Q: What does DFT-r2SCAN give for a Cu-on-Ag substitution (CuAg) (site 1 of 3) in Ag6As2Sr (space group P4/mmm) (site fraction 1/24)?
A: The substitution energy is 0.46 eV.

Q: What does DFT-r2SCAN give for a Ga-on-Cd substitution (GaCd) (site 1 of 3) in Cd3GeIn2O8 (space group P1) (site fraction 1/6)?
A: The substitution energy is -1.75 eV.

Task: estimate the DFT-HSE06 result for a Re-on-Ta substitution (ReTa) in wolframite InO4Ta (space group P2/c) (site fraction 1/4) (remark: doubtful: it includes the strain energy of another functional's geometry).
Answer: substitution energy 6.20 eV

Task: estimate the DFT-r2SCAN result for an In-on-Ga substitution (InGa) in Cu2GaMn (space group P4/mmm) (site fraction 1/8).
Answer: substitution energy 0.71 eV

Q: What does DFT-HSE06 give for Ga substituting for B in ThRh2B2C (space group I4/mmm) (1 in 10)?
A: The substitution energy is 1.87 eV.

Task: estimate the DFT-r2SCAN result for a Hf-on-Ca substitution (HfCa) in Ag2Ca (space group Imma) (site fraction 1/8) (remark: doubtful).
Answer: substitution energy 2.12 eV

Q: What does DFT-r2SCAN give for a N-on-O substitution (NO) (next to 4 Sr) in O7Ru2Sr2 (space group I4_1/amd) (site fraction 1/28) (remark: doubtful)?
A: The substitution energy is 5.34 eV.

Q: What does r²SCAN+SOC give for a Ga-on-Ge substitution (GaGe) (site 2 of 7) in Ge7Si6Sn3 (space group Cm) (site fraction 1/14) (remark: doubtful: it includes the strain energy of another functional's geometry)?
A: The substitution energy is 0.03 eV.

Q: What does DFT-HSE06 give for a Lu-on-In substitution (LuIn) in chalcopyrite AgInTe2 (site fraction 1/8)?
A: The substitution energy is -1.80 eV.

Q: What does r²SCAN+SOC give for a Si-on-Al substitution (SiAl) (10-fold site) in Al2Ni (space group I4/mmm) (site fraction 1/20)?
A: The substitution energy is -0.02 eV.

Task: estimate the PET-OMAD-S (machine-learned potential) result for a Sb-on-Sn substitution (SbSn) in PtSe4Sn (space group P-3m1) (site fraction 1/4) (remark: doubtful: it includes the strain energy of another functional's geometry).
Answer: substitution energy 0.61 eV

Task: estimate the DFT-r2SCAN result for a Te-on-Sb substitution (TeSb) (next to 1 Al and 3 In) in AlAsInSb (space group R3m) (site fraction 1/8) (remark: doubtful).
Answer: substitution energy 0.12 eV